DFT results

r²SCAN+rVV10//rev-vdW-DF2 run on the reaction HfCp2Cl* → HfCpCl* + (Cp)* on Si-terminated HfSi(210) (axes b < c < a) (remark: the same calculation in rev-vdW-DF2 missed its lab check) finished: activation barrier from the adsorbed reactant = 0.37 eV
ωB97M-V/C-PCM//B3LYP-D4 run on aqueous cleavage of the Ge-Ge bond of Ge(OH)₃-GeH₃ (a cluster model of germanium) by acid hydrolysis with H₃O⁺, 3 additional explicit water molecules, 1 M etchant, direct pathway without an adduct, not the lowest path found (remark: this method missed its lab check; probably too high, as the hydronium must stay beside the bond; ωB97M-V's barriers for Ge and SiGe are far above those from measured etch rates) finished: Gibbs energy barrier at 25 °C (largest rise from the reactants or any minimum reached first) = 223.4 kJ/mol
r2SCAN meta-GGA run on alpha-quartz GeO₂, S interstitial migration, path: the lowest for long-range travel, charge +2 (remark: not checked against measurements) finished: migration barrier = 1.13 eV
HSE06-D3(BJ)//r²SCAN+rVV10 run on otherwise clean GaP(001)-2×4 with mixed dimers, reaction C2H5* + H* → C2H6(g) (recombinative desorption) at the two atoms of one dimer (Ga-C2H5 and P-H), 2.36 nm² cell (remark: its k-points omit Γ, so the gap may be too wide; the surface rearranged as it relaxed) finished: calculated gap of the thin slab with its surface states (before the step) = 1.92 eV, highest occupied level of the slab (before the step, relative to vacuum) = -4.97 eV, lowest unoccupied level of the slab (before the step, relative to vacuum) = -3.05 eV, calculated gap of the thin slab with its surface states (at the transition state) = 1.96 eV, calculated gap of the thin slab with its surface states (after the step, with any gaseous product gone) = 1.93 eV, highest occupied level of the slab (after the step, with any gaseous product gone, relative to vacuum) = -5.05 eV
r²SCAN+rVV10 run on (110) face of germanium capped with hydrogen atoms, neutral N atom on Ge's site, surface cell area 1.36 nm² (remark: this method missed its lab check) finished: segregation energy from the sixth atomic layer to the top atomic layer (negative if favourable) = -1.54 eV, segregation energy from the sixth atomic layer to the second atomic layer (negative if favourable) = -0.41 eV, segregation energy from the sixth atomic layer to the third atomic layer (negative if favourable) = -0.07 eV, segregation energy from the sixth atomic layer to the fourth atomic layer (negative if favourable) = -0.04 eV, segregation energy from the sixth atomic layer to the top atomic layer, with that site's H gone to the gas as ½ H2 (negative if favourable) = -1.64 eV
r²SCAN ΔSCF on r²SCAN+rVV10 geometries run on clean (0001) surface of β-Si₃N₄, surface Si atom (bonded to 3 N and H; 0.4 Å below the adsorbate-free surface's top heavy atom) beside intact adsorbed Sn(NMe2)4, adsorption density 0.67 nm⁻² (remark: its lab check passed, but had no case like this; the surface is metastable, as it has a lower form) finished: core-level Si 2p3/2 binding energy (from the vacuum level of the adsorbate-free surface, calibrated to one measured line) = 106.64 eV, core-level Si 2p3/2 binding-energy shift (relative to the substrate's own line) = -0.17 eV, initial-state part of the Si 2p3/2 shift (relative to the substrate's own line) = 0.17 eV, final-state (screening) part of the Si 2p3/2 shift (relative to the substrate's own line) = -0.34 eV
r2SCAN meta-GGA run on amorphous oxide of In and Ga in the atomic ratio 1:2, O atom (bonded to 2 In and 1 Ga; 2.41 Å from the defect) at an O vacancy (charge +2; the missing O was bonded to 2 In and 2 Ga; nearest metals In at 2.0 Å, Ga at 2.3 Å, Ga at 2.4 Å, In at 2.5 Å and In at 3.5 Å) (remark: not checked against measurements; a learned potential made the glass; without the cell's charged background, about 0.2 eV higher per unit of positive charge; with the core hole its sign may differ) finished: initial-state O 1s binding-energy shift (relative to its element's mean in the defect-free film) = -0.13 eV, initial-state O 1s binding-energy shift (relative to the same atom without the defect) = 0.29 eV
rev-vdW-DF2 run on SiH₃SiH₂ adsorbed on Si-precovered Ru(101̄5) with 5.9 Si atoms per nm², 1.35 nm² surface supercell (remark: this method missed its lab check on clean surfaces; an adsorbate has partly split) finished: formation energy (against SiH4(g) and H2(g)) = -3.71 eV
HSE06 ΔSCF on r²SCAN+rVV10 geometries run on (101)-oriented α-cristobalite SiO₂ with a single-silanol surface concentration of 4.9 × 10¹⁴ cm⁻², C atom (in C6H16HfN2O; bonded to 2 H, N and C; one of 2 alike) of the adsorbed product of the step O-Hf(NEtMe)3* + O → O-HfO(NEtMe)2* + NEtMe (earlier: Hf(NEtMe)4 binds at O-H and loses NEtMe as HNEtMe), adsorption density 0.61 nm⁻² (remark: not checked against measurements; the product may have lower forms) finished: core-level C 1s binding-energy shift (relative to C bonded to 2 H, N and C in gaseous Hf(NEtMe)4) = 0.53 eV
r2SCAN meta-GGA run on Ta2AlC [P63/mmc], interstitial F, under 1 bar each of HF and H2, if no compound forms (remark: not checked against measurements) finished: log10 of the solubility in F atoms per host atom (100 °C) = -10.0, log10 of the solubility in F atoms per host atom (400 °C) = -7.6, log10 of the solubility in F atoms per host atom (800 °C) = -6.5
RPBE-D3(0) on r²SCAN+rVV10 geometries run on one Se atom on unsupported pristine monolayer WSe₂ in the 1H phase (remark: r2SCAN+rVV10 missed the one such barrier measured; bonds of the sheet break open; new bonds form within the sheet; the atom probably desorbs more easily than it passes; the top is a crossing of two spin states, not a saddle; changing places with one of the sheet's atoms may be far easier; partly strain, at r2SCAN+rVV10's lattice constant) finished: barrier to pass through the sheet from where it lands = 5.75 eV
r²SCAN on HSE06 geometries run on monoclinic ZrO₂, complex of Hf at the Zr position and Y at the Zr position (Hf(Zr)–Y(Zr)), charge +1, spin 1, about C1 symmetry, nucleus: Zr with 7 O at 2.09 to 2.18 Å, 2.18 Å from the atom with the most spin finished: net spin on the atom (in its Voronoi cell) = -0.032 electrons